Computed values

According to SevenNet-l3i5 (machine-learned potential), TiIn3N4 (Pm-3m) has an incompressibility of 194 GPa.